formula, symmetry, system, functional, remark, electron effective mass m* [m_0]
ilmenite sodium metaantimonate, R-3, "+1% biaxial strain in the (0001) plane, other dimensions held", LDA, -, 0.37
NbBiCa2O6, I4/m, -, PBE, -, 0.60
TaLaMg2O6, C2/m, -, PBE, -, 0.59
SnHfPb2O6, I4mm, -, PBEsol+U, -, 0.31
hafnium germanate, Cmmm, +1% biaxial strain in the (001) plane, LDA, -, 0.36
InGaScAlO6, Cm, +1.5% biaxial strain in the (001) plane, mBJ, -, 0.44
Ga5InN6, Cm, +3% uniaxial strain along [001], r2SCAN, -, 0.14
W3MoO12, P4/mmm, -, PBEsol, doubtful: the gap is so narrow that the bands may be inverted, 0.21